* Pca2₁ HfO2 with 6.25% Gd on cation sites, compensated by vacancies on 1.56% of O sites, (001) film, +1% biaxial strain, one Hf30Gd2O63 SQS, lowest-barrier unconstrained switching path found, 32 f.u.: r2SCAN+rVV10 (remark: 4f levels left out) volume per cation at the transition state 34.24 Å3, calculated band gap (at the transition state) 4.13 eV
* In-substituted wurtzite GaN (16.7% cation-site substitution), (0001) film, -2% biaxial strain, one Ga40In8N48 SQS, lowest-barrier unconstrained switching path found, 48 f.u.: r2SCAN+rVV10 volume per cation at the transition state 23.68 Å3, c/a ratio at the transition state 1.714, calculated band gap (at the transition state) 1.84 eV
* layered hexagonal (held flat) AlN with In on 12.5% of the cation sites and La on 12.5% of the cation sites, stress-free, one quasi-random Al36In6La6N48 cell: r2SCAN+rVV10 volume per cation site 23.51 Å3, lattice parameter ratio c/a 1.334
* ZnS:Mg (25 cat%), layered hexagonal structure with the layers fixed flat, σ = 0, single SQS configuration, Zn36Mg12S48: r2SCAN+rVV10 volume per cation site 39.56 Å3, lattice parameter ratio c/a 1.398
* Pca2₁ Hf0.5Zr0.5O2 with 3.12% Sr on cation sites, compensated by vacancies on 1.56% of O sites, εxx = εyy = -3% referred to the polar phase's (111) plane, this phase's own lowest-energy orientation, one SQS realization, Zr16Hf15SrO63: r2SCAN+rVV10 volume per cation site 32.61 Å3, mean biaxial stress (tension positive) -12.7 GPa
* wurtzite Al0.75Sc0.25N carrying Be on the cation sublattice at 8.33% site occupancy and O on the anion sublattice at 8.33% site occupancy, fully relaxed, one Al32Sc12Be4N44O4 SQS, uniform switching through the layered hexagonal (P6_3/mmc) structure: r2SCAN+rVV10 volume per cation at the transition state 20.92 Å3, c/a ratio at the transition state 1.288, calculated band gap (at the transition state) 2.34 eV
* o-ZrO2 (Pca2₁, polar) with 3.12% of O sites vacant and uncompensated, epitaxially constrained to the polar phase's 0% biaxially strained (001) plane, in its own most stable orientation, Zr32O62 cell: r2SCAN+rVV10 volume per cation site 33.76 Å3, mean biaxial stress (tension positive) 0.0 GPa
* polar orthorhombic (Pca21) ZrO2 with La on 6.25% of the cation sites and Ta on 6.25% of the cation sites, (001) film at -2% biaxial strain, one quasi-random Zr28La2Ta2O64 cell, uniform polarization reversal with oxygen crossing the cation planes, through Pbcm: r2SCAN+rVV10 volume per cation at the transition state 33.36 Å3, calculated band gap (at the transition state) 4.03 eV
* Pca2₁ HfO2 with 6.25% Sr on cation sites, compensated by vacancies on 3.12% of O sites, -2% biaxially strained (001) film, disorder represented by a single Hf30Sr2O62 SQS, concerted polarization flip via Pbcm as the oxygens pass between cations from one side of their plane to the other: r2SCAN+rVV10 volume per cation at the transition state 32.60 Å3, calculated band gap (at the transition state) 3.80 eV
* wurtzite BeO with Mg on 41.7% of the cation sites, stress-free, one quasi-random Be28Mg20O48 cell, uniform polarization reversal through the layered hexagonal structure: r2SCAN+rVV10 volume per cation at the transition state 17.71 Å3, c/a ratio at the transition state 1.434, calculated band gap (at the transition state) 4.92 eV
* polar orthorhombic (Pca21) Hf0.5Zr0.5O2 with Ti on 12.5% of the cation sites, clamped to the polar phase's (111) plane at -2% biaxial strain, in its own lowest orientation, one quasi-random Hf14Zr14Ti4O64 cell: r2SCAN+rVV10 volume per cation site 32.13 Å3, mean biaxial stress (tension positive) -8.0 GPa
* Pca2₁ HfO2 with 6.25% Ca on cation sites, compensated by vacancies on 3.12% of O sites, (111) film, 0% biaxial strain, one Hf30Ca2O62 SQS, lowest-barrier unconstrained switching path found, 32 f.u.: r2SCAN+rVV10 volume per cation at the transition state 33.31 Å3, calculated band gap (at the transition state) 4.03 eV
* polar orthorhombic (Pca21) Hf0.5Zr0.5O2 with Gd on 12.5% of the cation sites and F on 6.25% of the anion sites, σ = 0, single SQS configuration, Hf14Zr14Gd4O60F4: r2SCAN+rVV10 volume per cation site 34.53 Å3, average polar anion displacement relative to the fluorite structure 0.278 Å
* polar orthorhombic (Pca21) HfO2 with La on 12.5% of the cation sites and compensating vacancies on 3.12% of the O sites, with the dopants filling adjacent cation planes in turn, normal to the polar phase's a axis, stress-free, Hf28La4O62 cell, uniform polarization reversal with oxygen crossing the cation planes, through Pbcm: r2SCAN+rVV10 (remark: includes an atom's hop to another site) volume per cation at the transition state 34.09 Å3, calculated band gap (at the transition state) 3.87 eV
* non-polar orthorhombic (Pbcn) Hf0.5Zr0.5O2 with Sc on 3.12% of the cation sites and H on 1.56% of the anion sites, stress-free, one quasi-random Zr16Hf15ScO63H cell: r2SCAN+rVV10 volume per cation site 36.61 Å3
* rock-salt GaN co-doped with 16.7 at.% Mg and 16.7 at.% Sn (cation basis), σ = 0, single SQS configuration, Ga32Mg8Sn8N48: r2SCAN+rVV10 volume per cation site 19.87 Å3